Calculated properties

crystal, system, functional, remark, "E_onset (O K-edge, σ = 0.25 Mb) [eV]", O K-edge XAS centroid (528–548 eV) [eV], photon energy of the 1st of 3 absorption maxima at the oxygen K edge [eV], O K-edge XAS peak position (peak 2 of 3) [eV], energy position of peak 3 of 3 in the O K-edge absorption spectrum [eV]
amorphous InGaZnO4, "O atom (neighbours Zn at 1.96 Å (which has 4 O), Ga at 2.03 Å (5 O), In at 2.13 Å (5 O), In at 2.29 Å (6 O); 2.71 Å from the defect) at an O vacancy (charge +2; the missing O was bonded to 1 In, 1 Ga and 2 Zn; nearest metals Zn at 2.2 Å, Zn at 2.4 Å, In at 2.4 Å, Ga at 3.0 Å and In at 3.6 Å), 1 eV broadening, energy scale calibrated to ZnO's measured peak", r²SCAN with half a core hole, such values missed their lab check; a learned potential made the glass; includes a lasting rearrangement of the glass, 531.09, 538.71, 534.3, 538.1, 541.7